Simulation summary

gold at the commensurate interface between Cu(111) and the Ta-terminated (0001) surface of trigonal Ta₂N (Γ = 1/0.72 atoms/nm², 13:9 interface supercell, twisted by 13.9°, Ta₂N lattice strained -1.2% and -1.2%) was studied in GGA-PBEsol (remark: the same calculation in r2SCAN missed its lab check; an idealized interface, with no sites tried inside the Ta2N; the conductor would break within itself first), where its Rice-Wang change in the work of separation per solute atom (negative if embrittling) (solute on the Cu fracture surface) equals -0.41 eV.
Within HSE, an Y–P defect pair (Y_{Zr}–P_{Si}) in tetragonal zirconium orthosilicate (ZrSiO₄) (No. 141) (lowest-energy configuration for each charge state) (remark: not checked against measurements) is found to have a relaxation volume (charge +1, Fermi level at the valence band top) of 7.7 Å³ and a relaxation volume (charge +1, Fermi level at the conduction band bottom) of 12.1 Å³.
Within ωB97M-V/SMD//B3LYP-D4, the first intermediate in the aqueous cleavage of the Si-N bond of SiCl(OH)2-NHSiH3 (a cluster model of nitride with leftover Cl) by F⁻ (3 further explicit waters, etchant at 1 mol/L, associative path; at this point: adduct) is found to have a Si-N Wiberg bond order (bond to the leaving group) of 0.79, an intrinsic atomic orbital charge on the central Si of 1.79 e, an intrinsic atomic orbital charge on the leaving N of -1.19 e and a Si-F Wiberg bond order (new bond) of 0.48.
The etch step (*Ge)2(*GeH)Ge(OH) + HF(g) + HF(g) → (*Ge)2(*GeH)GeF + HF(g) + H2O(g) (HF replacing OH, with a second HF as the proton's relay) on Ge(100)-(2×1), with one OH and one H on each dimer, and every OH on the same side of the row (at the Ge that starts bonded to O at 1.80, Ge at 2.44, Ge at 2.45 and Ge at 2.52 Å, whose 1.80 Å bond breaks, 1.28 nm² cell) was studied in transition-state theory on HSE06-D3(BJ)//r²SCAN+rVV10 (remark: r2SCAN+rVV10 missed its lab check on barriers; the products lie above the transition state), where its log10 of the rate constant of crossing the barrier in s⁻¹ (from the adsorbed state, 25 °C) equals 0.4, its log10 of the rate constant of crossing the barrier in s⁻¹ (from the adsorbed state, 250 °C) equals 5.9 and its log10 of the rate constant of crossing the barrier in s⁻¹ (from the adsorbed state, 600 °C) equals 8.9.
The reaction Hf* + 4 F* + HCl(g) → Hf vacancy + HfF3Cl(g) + HF(g) at a top Hf atom (originally bonded to 6 F; already out on the surface, 6.3 Å from its lattice site) on fluorinated (-111) surface of monoclinic HfO₂ with 18.3 F atoms per nm² (1.31 nm² supercell with the surface rebuilt) was studied in HSE06-D3(BJ)//r²SCAN+rVV10 (remark: r2SCAN+rVV10 missed its lab check on which materials etch; the surface has many rebuilt forms, and lower ones may exist; the surface is metastable, as it has a lower form), where its overall reaction energy per atom removed equals 2.58 eV.
the reaction RuH2(PF3)* → RuH2* + PF3* on Al/Ru-terminated RuAl(110) was studied in RPBE//rev-vdW-DF2 (remark: a ligand is bound by another atom than usual; the saddle has no imaginary mode on a rigid slab), where its activation barrier from the adsorbed reactant equals 0.06 eV.
Within r²SCAN, interstitial Pd in rutile GeO2 (P42/mnm) (remark: the spin is unsure; a lower state may be missing) is found to have a local moment on the Pd atom (charge +1, in its PAW sphere) of 0.64 μB.
Cr at the Σ5 (310)[001] symmetric tilt grain boundary in fcc Ir (one solute atom per 0.94 nm²) was studied in GGA-PBEsol (remark: the same calculation in r2SCAN missed its lab check), where its segregation energy from a substitutional site in bulk Ir (negative if bound) (most stable site) equals -0.16 eV.
Within ωB97M-V/SMD//B3LYP-D4, the Ge–H bond of Ge(GeH₃)₃–H, a germanium cluster model, cleaved by OH⁻ with N(CH₃)₄⁺ in water (alternative to the most favorable pathway found, direct with no intermediate adduct, 3 additional explicit H₂O, 1 M preformed etchant complex) (remark: this method missed its lab check; ωB97M-V's barriers for Ge and SiGe are far above those from measured etch rates) is found to have a Gibbs energy barrier at 25 °C (largest rise from the reactants or any minimum reached first) of 123.2 kJ/mol.
A Sc–F defect pair (Sc_{Mg}–F_{O}) in magnesia (MgO) (net charge 0, S = 1 spin state, roughly Cs-symmetric) was studied in HSE (remark: the ground state is unsure), where its net spin on all the F atoms equals 0.17 electrons, its net spin on all the Mg atoms equals 0.52 electrons, its net spin on all the O atoms equals 0.38 electrons and its net spin on all the Sc atoms equals 0.94 electrons.
a single Rh adatom at an A-type step on Rh(111) with 50% Bi in the edge row, at every other site was studied in transition-state theory on r²SCAN+rVV10 with PBEsol's prefactor (remark: this method missed its lab check on barriers; the adatom is metastable, as it's lower once it enters or rearranges the surface; the slab's magnetism may be an artefact; the added element's arrangement is assumed; the prefactor is assumed, and may be tenfold off), where its rate per path of hopping on the terrace (25 °C) equals 3.7e+10 s⁻¹ and its rate per path of hopping on the terrace (100 °C) equals 9.3e+10 s⁻¹.
Within r²SCAN on r²SCAN+rVV10 geometries, a surface O atom (bonded to Ga, and to Mo of the adsorbate; 0.2 Å above the adsorbate-free surface's top heavy atom) beside intact adsorbed MoO2Cl2 on bare β-Ga2O3(010) (coverage 0.73 per nm²) (remark: the surface is metastable, as it has a lower form; at best metastable, as a reacted form is lower) is found to have a Bader charge of O (ground state) of -1.16 e and a Bader charge of O (with the core hole, counting its charge) of -0.74 e.
Within r²SCAN, a N atom occupying an O lattice site (N_{O}) in bixbyite indium(III) oxide (net charge -1 e) is found to have an on-site force constant of N (softest direction) of 13.1 eV/Å², an on-site force constant of N (intermediate direction) of 14.1 eV/Å² and an on-site force constant of N (stiffest direction) of 22.6 eV/Å².
Within rev-vdW-DF2, cyclo[C(CH₃)(SiH)CHCHCHCH] adsorbed on Si-terminated ZrSi₂(021) (axes c < a < b) (remark: this method missed its lab check) is found to have a formation energy (against CH4(g), SiH4(g) and H2(g)) of 5.25 eV.
Within r²SCAN, substitutional F on the O site in amorphous In-Ga-O (In:Ga = 1:5) (site: O, original bonds: O–Ga 1.84 Å, O–Ga 1.87 Å, O–In 2.09 Å) (remark: a learned potential made the glass; not checked against measurements; one site in one model; includes a lasting rearrangement of the glass) is found to have a reaction energy of filling the O vacancy (negative if favourable) (from ½F2, charge 0 when empty and +1 when filled, Fermi level at the conduction band minimum) of -4.99 eV.
Within r²SCAN, O vacancy near the amorphous HfO₂/amorphous SiO₂ interface (2.0 Å deep in a-HfO₂, measured from interface 1) (remark: one site in one model; the glass itself may hold the carrier; the same calculation in HSE06 missed its lab check) is found to have a transition level above valence band of amorphous HfO2 (0/-1) of 3.82 eV and a transition level above valence band of amorphous HfO2 (-1/-2) of 4.00 eV.